compound; system; theory; remark; result
clean W(110); "HfCl4 adsorbed on a full inhibitor layer of trimethoxy(propyl)silane (bound by Si(nPr)(OMe)3 → SiC5H13O2* + CH2O* + ½ H2; 2.0 per nm²), 10 Pa gas pressure, 1.48 nm² cell"; transition-state theory on optB88-vdW//r2SCAN+rVV10; "not checked against measurements; with estimated vibrations"; log10(θ) at adsorption-desorption equilibrium for the intact molecule, 250 °C, reactions ignored 0.0
OH/NH-covered β-Si3N4(0001), with 6.0 OH nm⁻² and 6.0 NH nm⁻²; methoxo(methyl)bis(methylcyclopentadienyl)hafnium adsorbed, 10 Pa gas pressure, 1.50 nm² cell; transition-state theory on HSE06-D3(BJ)//r2SCAN+rVV10; "not checked against measurements; the slab has a lower form"; log10(θ) at adsorption-desorption equilibrium for the intact molecule, 250 °C, reactions ignored -5.2
amorphous HfO2 film surface with an areal OH density of 6.7/nm²; "bis(ethylcyclopentadienyl)ruthenium adsorbed on a full inhibitor layer of aniline (bound by aniline + OH* → C6H6N* + H2O; 4.2 per nm²), 10 Pa gas pressure, 1.19 nm² cell"; transition-state theory on HSE06-D3(BJ)//r2SCAN+rVV10; "not checked against measurements; one patch of a glass that a learned potential made; with estimated vibrations"; log10(θ) at adsorption-desorption equilibrium for the intact molecule, 250 °C, reactions ignored -7.1
clean Cu(111); "tricarbonyl(trimethylenemethane)ruthenium adsorbed on a full inhibitor layer of butylphosphonic acid (bound by BuPO3H2 → PC4H10O3* + ½ H2; 5.4 per nm²), 10 Pa gas pressure, 1.48 nm² cell"; transition-state theory on rev-vdW-DF2//r2SCAN+rVV10; "not checked against measurements; with estimated vibrations"; log10(θ) at adsorption-desorption equilibrium for the intact molecule, 250 °C, reactions ignored -11.5
clean Ru(0001); "tricarbonyl(trimethylenemethane)ruthenium adsorbed on a full inhibitor layer of 2,2,6,6-tetramethyl-3,5-heptanedione (enol) (bound by Hthd → C11H19O2* + ½ H2; 1.9 per nm²), 10 Pa gas pressure, 1.57 nm² cell"; transition-state theory on r2SCAN+rVV10; "not checked against measurements; the adsorbed precursor has a lower state, perhaps behind a barrier; with estimated vibrations"; log10(θ) at adsorption-desorption equilibrium for the intact molecule, 250 °C, reactions ignored -8.7
amorphous SiO2 film surface with an areal OH density of 4.1/nm²; bis(cyclopentadienyl)dimethylhafnium adsorbed, 10 Pa gas pressure, 1.45 nm² cell; transition-state theory on HSE06-D3(BJ)//r2SCAN+rVV10; "not checked against measurements; one patch of a glass that a learned potential made; the slab has a lower form"; log10(θ) at adsorption-desorption equilibrium for the intact molecule, 250 °C, reactions ignored -2.2
clean Pt(111); "MoCl5 adsorbed on a full inhibitor layer of bis(dimethylamino)dimethylsilane (bound by SiMe2(NMe2)2 → SiC6H17N2* + ½ H2; 1.2 per nm²), 10 Pa gas pressure, 1.67 nm² cell"; transition-state theory on r2SCAN+rVV10; "not checked against measurements; with estimated vibrations"; log10(θ) at adsorption-desorption equilibrium for the intact molecule, 400 °C, reactions ignored 0.0
clean Mo(110); "bis(cyclopentadienyl)dihydridomolybdenum adsorbed on a full inhibitor layer of butanethiol (bound by BuSH → C4H9S* + ½ H2; 5.9 per nm²), 10 Pa gas pressure, 1.54 nm² cell"; transition-state theory on r2SCAN+rVV10; "not checked against measurements; with estimated vibrations"; log10(θ) at adsorption-desorption equilibrium for the intact molecule, 250 °C, reactions ignored -10.0
amorphous Al2O3 film surface with an areal OH density of 7.2/nm²; (tert-butyl)phosphine adsorbed, 10 Pa gas pressure, 1.11 nm² cell; transition-state theory on HSE06-D3(BJ)//r2SCAN+rVV10; "not checked against measurements; one patch of a glass that a learned potential made; the slab has a lower form"; log10(θ) at adsorption-desorption equilibrium for the intact molecule, 250 °C, reactions ignored -3.7
amorphous WO3 with 4.1 OH/nm² (model of the native oxide on W); "tetrakis(dimethylamido)hafnium adsorbed on a full inhibitor layer of trimethoxy(propyl)silane (bound by Si(nPr)(OMe)3 + H* → SiC5H13O2* + CH4O; 2.0 per nm²), less one molecule per cell,, 10 Pa gas pressure, 1.46 nm² cell"; transition-state theory on rev-vdW-DF2//r2SCAN+rVV10; "not checked against measurements; one patch of a glass that a learned potential made; with estimated vibrations"; log10(θ) at adsorption-desorption equilibrium for the intact molecule, 250 °C, reactions ignored -6.4
bare TiN(100); "bis(ethylcyclopentadienyl)ruthenium adsorbed on a full inhibitor layer of bis(dimethylamino)dimethylsilane (bound by SiMe2(NMe2)2 → SiC4H12N* + C2H6N*; 1.1 per nm²), less one molecule per cell,, 1.78 nm² cell, gas at 10 Pa"; transition-state theory on optB88-vdW//r2SCAN+rVV10; "not checked against measurements; with estimated vibrations"; log10(θ) at adsorption-desorption equilibrium for the intact molecule, 250 °C, reactions ignored -3.5